compound	symmetry	method	remark	E_f [eV atom⁻¹]
monoclinic As1 F4 N2 P1	Cm, monoclinic	PBE+D3(BJ)	-	-1.28
monoclinic Al2 As2 La1 Rb1	Pm, monoclinic	DFT-PBEsol	doubtful: it includes the strain energy of another functional's geometry	-0.44
MnGeSb2TeSe4	Cm	PET-OMat-S (machine-learned potential)	-	-0.20
K2TeCl3Br3	R3m	DFT-PBEsol	-	-1.24
Fe2CuNi5	Pmmm	DFT-PBE	-	-0.04
monoclinic ordered CsPbCl1.5Br1.5	Cm, monoclinic	DFT (LDA)	-	-1.58
Hg2STe	Cm	DFT (LDA)	doubtful: it includes the strain energy of another functional's geometry	-0.12
trigonal Ge2 Sb2 Se5	P-3m1, trigonal	r2SCAN+rVV10	-	-0.23